Computed values

second intermediate in the aqueous cleavage of the Sc-O bond of the Sc₂O₃ model cluster ScCl₂(H₂O)-OSc(OH)₂(H₂O) by H₂O₂ with no O-O bond scission, 3 further explicit waters, etchant at 1 mol/L, a path on which the metal first binds the new group; at this point: with the bond whole and a new group other than water on the metal / ωB97M-V/SMD//B3LYP-D4 / Wiberg bond order between the central Sc and the leaving O 0.42 / intrinsic atomic orbital partial charge on the central scandium atom 1.14 e / IAO atomic charge on the departing O atom -0.83 e